DFT results

transition-state theory on r²SCAN+rVV10 run on Si(001) 2x1 (rest of the surface covered with Cl), reaction CH3* + H* → CH4(g) (recombinative desorption) at the two atoms of one dimer (Si-CH3 and Si-H), 2.36 nm² supercell (remark: this method missed its lab check on barriers; the reference surface relaxed to a lower form) finished: log₁₀(k/s⁻¹) for barrier crossing at 400 °C = -6.8, log₁₀(k/s⁻¹) for barrier crossing at 600 °C = -2.1, log₁₀(k/s⁻¹) for barrier crossing at 800 °C = 1.0, log₁₀(k/s⁻¹) for barrier crossing at 1000 °C = 3.0
transition-state theory on rev-vdW-DF2//r²SCAN+rVV10 run on hydrogen-passivated (2×1) reconstruction of the germanium (001) surface, outside the reaction site, reaction Cl* + H* → HCl(g) (recombinative desorption) at the two atoms of one dimer (Ge-Cl and Si-H), 2.56 nm² surface cell (remark: r2SCAN+rVV10 missed its lab check on barriers; the products lie above the transition state; the saddle may be that of another motion) finished: log10 of the rate constant in s⁻¹ at 300 °C = -3.1, log10 of the rate constant in s⁻¹ at 400 °C = -0.5, log10 of the rate constant in s⁻¹ at 500 °C = 1.5
transition-state theory on rev-vdW-DF2//r²SCAN+rVV10 run on α-cristobalite SiO2(101) with 4.9 single Si-OH groups per nm², etch step (*O)3Si(OH) + H2O(g) + H2O(g) → (*O)2Si(OH)2 + *OH + H2O(g) (H2O breaking the Si-O back bond, with a second H2O as the proton's relay), 1.63 nm² surface cell (remark: r2SCAN+rVV10 missed its lab check on barriers; a higher saddle may lie on the way; the products lie above the transition state) finished: log10 of the kinetic constant in s⁻¹ for the adsorbed molecule passing over the barrier at 25 °C = -14.3, log10 of the kinetic constant in s⁻¹ for the adsorbed molecule passing over the barrier at 250 °C = -3.0, log10 of the kinetic constant in s⁻¹ for the adsorbed molecule passing over the barrier at 600 °C = 3.1
transition-state theory on ωB97M-V//r²SCAN+rVV10 run on hydroxylated α-Al2O3(0001), with 15.3 bridging OH per nm², reaction O-H* + TiCl4 → O-TiCl3* + HCl (first ligand exchange), 1.37 nm² cell (remark: r2SCAN+rVV10 missed its lab check on barriers; the products lie above the transition state) finished: log10 of the rate coefficient in s⁻¹ for the barrier crossing out of an intermediate at 100 °C = 5.0, log10 of the rate coefficient in s⁻¹ for the barrier crossing out of an intermediate at 200 °C = 6.8, log10 of the rate coefficient in s⁻¹ for the barrier crossing out of an intermediate at 300 °C = 7.9, log10 of the rate coefficient in s⁻¹ for the barrier crossing out of an intermediate at 400 °C = 8.7